β-Ga2O3 (C2/m) with Nb on 4.17% of the Ga sites (1.6×10²¹ cm⁻³) (periodic array of neutral dopants, site beside 6 O, at the undoped r2SCAN lattice, site symmetry m, no spin-orbit coupling) was studied in LAK on r²SCAN geometries (remark: not checked against measurements; dopant states pin the Fermi level, so the carrier count is an estimate), where its electron–dopant scattering potential (rms matrix element × cell volume) for states 0.67 Å⁻¹ apart and 1.21 eV from the band edge equals 37 eV Å³.
Within PBEsol (partly with r²SCAN force constants) + T-matrix and Boltzmann transport, interstitial H in zinc-blende AlAs (F-43m) (charge -1, no free-carrier scattering, 1e20 defects/cm³) (remark: the same calculation in r2SCAN missed its lab check on dopants that give free carriers; the defect's scattering is probably a little low) is found to have a mean phonon-defect scattering rate at 0.5 THz (force-constant perturbation only) of 0.026 ns⁻¹, a mean phonon-defect scattering rate at 1 THz (force-constant perturbation only) of 0.60 ns⁻¹, a mean phonon-defect scattering rate at 1.5 THz (force-constant perturbation only) of 13 ns⁻¹, a mean phonon-defect scattering rate at 2 THz (force-constant perturbation only) of 88 ns⁻¹, a mean phonon-defect scattering rate at 3 THz (force-constant perturbation only) of 62 ns⁻¹ and a mean phonon-defect scattering rate at 4 THz (force-constant perturbation only) of 54 ns⁻¹.
An In atom (neighbours O at 2.16, 2.19, 2.20, 2.21 and 2.24 Å; H at 1.89 Å; nearest metal Ga at 3.09 Å; 1.89 Å from the defect) at interstitial H (charge -1; as H on metal; nearest metals In at 1.9 Å, In at 2.0 Å, Ga at 2.7 Å, Ga at 2.8 Å and Zn at 3.0 Å) in amorphous InGaZnO₄ quenched at 3 K/ps was studied in HSE06 on r²SCAN geometries (remark: such values missed their lab check, which had only other elements; a learned potential made the glass; usually not the lowest form at this charge), where its ¹¹⁵In quadrupolar coupling constant C_Q equals -204 MHz and its ηQ equals 0.56.
Within scalar-relativistic MP2, a free pair of neutral germanium and zirconium atoms (lowest-energy state found, classical scattering from the repulsive branch, as a function of c.m. collision energy) (remark: not checked against measurements; less sure, as one determinant describes the pair poorly) is found to have a momentum-transfer cross section at 100 eV of 4.38 Å², a momentum-transfer cross section at 300 eV of 2.69 Å², a momentum-transfer cross section at 1000 eV of 1.45 Å² and a momentum-transfer cross section at 3000 eV of 0.775 Å².
Within unimolecular rate theory on PBE0-D3(BJ), gaseous cyclo[CH(SiCl3)CHCHCHCH] (10 Pa in 100 Pa N₂) (remark: the same calculation in ωB97M-V missed its lab check on main-group rates; faster routes may be missing) is found to have a log k upper limit (base 10, k in s⁻¹) for total one-step unimolecular decomposition at 100 °C of -22.3, a log k upper limit (base 10, k in s⁻¹) for total one-step unimolecular decomposition at 200 °C of -13.4, a log k upper limit (base 10, k in s⁻¹) for total one-step unimolecular decomposition at 300 °C of -7.5, a log k upper limit (base 10, k in s⁻¹) for total one-step unimolecular decomposition at 400 °C of -3.5 and a T at which k_uni,max = 0.01 s⁻¹ (upper bound, all one-step unimolecular decomposition channels) of 445 °C.
Ni_i at the mixed-type threading dislocation (b = a+c) in gallium(III) nitride (P6₃mc) (1/3⟨11-23⟩(1-100) slip system, dislocation line along [0001], lowest-energy core configuration found, 1 defect per 10.4 Å of dislocation length) was studied in HSE06 on r²SCAN geometries (remark: the same calculation in r2SCAN missed its lab check in Si; the core shifts or is rebuilt, so it depends on the defects' spacing; may not be converged with the cell's size; the clean core glided as it trapped holes), where its defect–dislocation interaction energy, attraction counted as positive, Fermi energy 1 eV above the valence band edge equals 3.86 eV and its defect–dislocation interaction energy, attraction counted as positive, Fermi energy 2.79 eV above the valence band edge equals 5.03 eV.
Cᵢ in monoclinic zirconium oxide (charge +3, spin 1/2, about C1 symmetry, nucleus: Zr with 7 O at 2.03 to 2.25 Å and 1 C at 2.65 Å, 2.65 Å from the atom with the most spin) was studied in HSE (remark: this charge is never the stable one; the isotropic part lacks core polarization), where its ⁹¹Zr anisotropic hyperfine coupling constant b (A∥ = a + 2b) equals 0.71 MHz.
Within r²SCAN, fluorine at the coincidence-lattice interface between Mo(110) and the Si-terminated (111) face of cubic 3C-SiC (one impurity atom per 0.84 nm², near-coincidence match of 6:5 surface cells, in-plane rotation 19.5°, misfit accommodated by straining SiC 2.3% and 0.2%) (remark: this method missed its lab check; an idealized interface, with no sites tried inside the SiC; includes a transfer of charge that parted faces wouldn't have) is found to have a Rice-Wang strengthening energy per solute atom (positive = strengthening, negative = embrittling), solute remaining on the SiC surface of -4.00 eV and a shift in the work of separation per unit interface area due to segregation, for cleavage leaving the solute on SiC of -0.76 J m⁻².
hydrogen interstitial (H_i) in a-In-Ga-Zn-O with In:Ga:Zn = 2:3:1 (mean of the samples) was studied in HISS (remark: a learned potential made the glass; not checked against measurements), where its level depth EC − ε(+1/-1) with each charge at its own most stable site (charge -1 limited to the hydride form) equals -0.45 eV.
Au on Rh(100) in pseudomorphic registry was studied in rev-vdW-DF2 (remark: the same calculation in r2SCAN+rVV10 missed its lab check on wetting), where its energy change per atom on transferring metal from its unstrained bulk to monolayer 1 (negative when it wets) equals -0.49 eV, its per-atom energy of added monolayer 2 with the unstrained bulk metal as zero equals 0.05 eV, its per-atom energy of added monolayer 3 with the unstrained bulk metal as zero equals 0.08 eV, its difference in surface energy between the 1 ML-covered and clean substrate, film atoms referenced to the bulk metal equals -1.07 J m⁻², its Eb per atom at 1 ML vs. free atoms (positive = bound) equals 3.86 eV and its energy of the substrate-capped first monolayer relative to the uncapped overlayer, per film atom equals 1.04 eV.
Within RPBE//rev-vdW-DF2, Rh₅Si₃ (Pbam) is found to have a formation enthalpy at 298 K including harmonic vibrational contributions of -0.735 eV atom⁻¹.
Cu(111) with Ga in a quarter of its top layer was studied in r²SCAN+rVV10 (remark: the added element's arrangement is assumed), where its first moment of the d-projected DOS of top-layer Cu, relative to the Fermi level equals -2.80 eV.
an isolated pair of neutral Kr and Nb atoms (lowest electronic state found, classical scattering by the repulsive part of the potential, by centre-of-mass energy) was studied in scalar-relativistic r²SCAN (remark: not checked against measurements), where its momentum-transfer cross section at 100 eV equals 5.00 Å², its momentum-transfer cross section at 300 eV equals 3.05 Å², its momentum-transfer cross section at 1000 eV equals 1.59 Å² and its momentum-transfer cross section at 3000 eV equals 0.834 Å².
Within PBEsol on r²SCAN geometries, Rh on Ir's site in amorphous Ir45Ta55 (mean over sites) (remark: not checked against measurements; a learned potential made the glass; only 2 sites gave a value) is found to have a substitution energy with bulk Rh and bulk Ir as reference states of 0.09 eV.
The etch step (*N)2(*NH)Si(OH) + HF(g) + H2O(g) → (*N)2(*NH)SiF + H2O(g) + H2O(g) (HF replacing OH, with H2O as the proton's relay) on NH₂/NH-terminated β-Si₃N₄(0001) (6.0 NH₂/nm², 6.0 NH/nm²) (A_cell = 1.50 nm²) was studied in HSE06-D3(BJ)//r²SCAN+rVV10 with a ωB97M-V cluster correction (remark: r2SCAN+rVV10 missed its lab check on barriers; a higher saddle may lie on the way), where its Ea (from the adsorbed state) equals 1.74 eV, its ETS (relative to separated reactants) equals 0.53 eV and its activation energy of the reverse reaction starting from the adsorbed products equals 1.72 eV.
Within ωB97M-V//ωB97X-D3(BJ), gaseous hfac (name: the neutral radical of the hexafluoroacetylacetonato ligand) is found to have an adiabatic electron affinity Eea of 4.00 eV.
Within RPBE on rescaled r²SCAN geometries, H trapped at a vacancy of C in Ta2AlC (P63/mmc) (remark: not checked against measurements) is found to have a log10 of the vacancy concentration per host atom required to trap 50% of the H at 100 °C of -12.7, a log10 of the vacancy concentration per host atom required to trap 50% of the H at 400 °C of -7.2 and a log10 of the vacancy concentration per host atom required to trap 50% of the H at 800 °C of -4.6.
Within scalar-relativistic MP2, a free pair of neutral lithium and bromine atoms (lowest-lying state found, measured from the free-atom dissociation limit) (remark: not checked against measurements) is found to have a pair potential V(r) at r = 1 Å of 26.91 eV, a pair potential V(r) at r = 1.1 Å of 17.83 eV, a pair potential V(r) at r = 1.2 Å of 11.05 eV, a pair potential V(r) at r = 1.3 Å of 6.084 eV, a pair potential V(r) at r = 1.4 Å of 2.532 eV and a pair potential V(r) at r = 1.5 Å of 0.042 eV.
the gas-phase dissociative electron attachment e⁻ + CoCp(N2) → Co(N2)⁻ + Cp was studied in B2GP-PLYP-D3(BJ)//ωB97X-D3(BJ) (remark: not checked against measurements; spin-contaminated), where its thermochemical threshold Eth(0 K) equals 3.14 eV.
Within HSE, Ga_{Si} in low quartz (silicon dioxide) (N↑ − N↓ equivalent to 2 μB at q = +1 and 1 μB at q = 0, higher-lying local minimum at q = 0) is found to have a (1+/0) defect level above the top of the valence band of 0.19 eV and a donor ionization energy (1+/0) of 7.64 eV.
Within RPBE + transition-state theory with r²SCAN vibrations, Al3Y (P63/mmc) (0.2 at.% excess Y) (remark: the same calculation in r2SCAN missed its lab check on diffusion in compounds; a lower path may exist) is found to have a local Arrhenius slope −kB ∂ln D/∂(1/T) at 300 °C for net-transport, non-tracer D of Y along c of 1.35 eV, a log10 D_Y (cm²/s) at 100 °C, ∥ c, net transport, not tracer of -22.6, a log10 D_Y (cm²/s) at 300 °C, ∥ c, net transport, not tracer of -16.2 and a log10 D_Y (cm²/s) at 400 °C, ∥ c, net transport, not tracer of -14.5.
ThSi2-type barium digermanide (cell and coordinates from the r²SCAN meta-GGA) was studied in r²SCAN, where its Sharvin conductance per unit area through the (001) plane equals 0.179 ×10¹⁵ S/m², its Sharvin conductance per unit area through the (100) plane equals 0.243 ×10¹⁵ S/m², its Sharvin conductance per unit area through the (110) plane equals 0.255 ×10¹⁵ S/m², its Sharvin conductance per unit area through the (101) plane equals 0.240 ×10¹⁵ S/m² and its Sharvin conductance per unit area through the (111) plane equals 0.255 ×10¹⁵ S/m².
Within HSE, an O vacancy near the interface of HfO2/SiO2 on Si(110) (0.3 Å into the amorphous SiO2 from interface 1, the upper (110) face of Si against SiO2, total charge 0, reaction: Si-Si + H2 → Si-H + H-Si) (remark: one path at one site in one model; not checked against measurements) is found to have a formation energy of the initial state from the neutral site and gas-phase H₂ of 0.09 eV, a transition-state energy relative to the isolated neutral site and gas-phase H₂ of 1.21 eV and an EFS relative to neutral site + H₂(g) of -1.15 eV.
Within r²SCAN+rVV10//rev-vdW-DF2, CCHCH₂CCCH₂CHC adsorbed on the Ir(211) surface (remark: the same calculation in rev-vdW-DF2 missed its lab check) is found to have a formation energy with CH₄(g) and H₂(g) as reference states of 7.70 eV.